With r²SCAN+rVV10, against HSE06's band edges, we obtain for a Ru-for-Cu substitution in CuGaTeSe (space group I212121) a donor ionization energy of 0.78 eV, an acceptor level above the VBM of 1.16 eV and a depth of the deepest CTL from the closest band edge of 0.45 eV.
With r²SCAN, against HSE06's band edges, we obtain for a Co interstitial defect in MgHgSi2As4 (space group I-4) a donor ionization energy of 0.66 eV and a depth of the deepest CTL from the closest band edge of 0.66 eV.
Calculations on interstitial Al in SiB3 (space group Imma) with a hydrogen-like model (on r²SCAN's band mass) (remark: a hydrogen-like estimate) yield a donor ionization energy of 0.05 eV.
Calculations on a Co interstitial defect in orthorhombic LaYO3 with r²SCAN, against HSE06's band edges yield a donor ionization energy of 2.79 eV, an acceptor level above the VBM of 4.04 eV and a depth of the deepest CTL from the closest band edge of 3.13 eV.
With r²SCAN, against HSE06's band edges, we obtain for a N-for-O substitution in Li5TaO5 (space group C2/m) a donor ionization energy of 3.81 eV, a depth of the deepest CTL from the closest band edge of 1.83 eV and a dopant acceptor ionisation energy from the valence-band edge of 1.83 eV.
With r²SCAN, against HSE06's band edges, we obtain for a Cl interstitial defect in Sc2Se3 (space group Fddd) a donor ionization energy of 0.35 eV, an acceptor level above the VBM of 1.11 eV and a depth of the deepest CTL from the closest band edge of 0.35 eV.
Calculations on Se on C's site in rhombohedral C60 polymer (C) (space group R-3m) with r²SCAN+rVV10, against HSE06's band edges yield a donor ionization energy of 0.61 eV and a depth of the deepest CTL from the closest band edge of 0.61 eV.
Calculations on interstitial Li in MgHg2Te3 (space group Cc) with a hydrogen-like model (on r²SCAN+rVV10's band mass) (remark: a hydrogen-like estimate) yield a donor ionization energy of 0.01 eV and a depth of the deepest CTL from the closest band edge of 0.01 eV.
Calculations on interstitial Al in delta′-SrSiO3 (space group P21/c) with a hydrogen-like model (on r²SCAN's band mass) (remark: a hydrogen-like estimate) yield a donor ionization energy of 0.07 eV.
With r²SCAN, against HSE06's band edges, we obtain for a H interstitial defect in Ag3Cu3P2S8 (space group P1) a donor ionization energy of 1.12 eV, a depth of the deepest CTL from the closest band edge of 1.12 eV, an acceptor level above the VBM of 1.21 eV and a H⁺ interstitial formation energy at the valence band edge of 0.67 eV.
With a hydrogen-like model (on r²SCAN+rVV10's band mass), we obtain for Cl on S's site in PbS (space group Pnma) (remark: a hydrogen-like estimate) a donor ionization energy of 0.00 eV and a depth of the deepest CTL from the closest band edge of 0.00 eV.
With r²SCAN, against HSE06's band edges, we obtain for interstitial C in β-FeP4 (space group C2/c) a donor ionization energy of 1.16 eV and a depth of the deepest CTL from the closest band edge of 0.57 eV.
Calculations on interstitial Ni in Al5C3N (space group P63/mmc) with r²SCAN, against HSE06's band edges yield a donor ionization energy of 0.89 eV and a depth of the deepest CTL from the closest band edge of 0.89 eV.
Calculations on a Li-for-Zn substitution in Zn2Ti3O8 (space group P4332) with r²SCAN, against HSE06's band edges yield a donor ionization energy of 3.51 eV, an acceptor level above the VBM of 0.90 eV, a depth of the deepest CTL from the closest band edge of 0.90 eV, a defect emission peak energy of 2.53 eV and a classical capture barrier height in the configuration coordinate diagram of 1.28 eV.
Calculations on a Cd-for-In substitution in In4GeS4 (space group Pa-3) with r²SCAN, against HSE06's band edges yield a donor ionization energy of 1.47 eV, a depth of the deepest CTL from the closest band edge of 0.70 eV, an acceptor level above the VBM of 0.70 eV, a classical capture barrier height in the configuration coordinate diagram of 0.64 eV and an acceptor-related emission peak energy of 0.96 eV.
Calculations on a Ti-for-Ta substitution in Ca4Ta6O19 (space group I23) with r²SCAN, against HSE06's band edges yield a donor ionization energy of 3.08 eV, an acceptor level above the VBM of 1.20 eV and a depth of the deepest CTL from the closest band edge of 1.20 eV.